DFT results

Compound & Space group & Case & Method & Dilute heat of solution of Au [eV] & ΔH_sol(Au) at saturation [eV] & Volume change per Au solute atom [Å³] \\
\hline
TaTi2C2 & C2/c & dilute Au impurity & r2SCAN & 3.38 & 4.27 & -0.2 \\
MoSi & P4/nmm & dilute Au solute & r2SCAN & 1.80 & 1.80 & 3.0 \\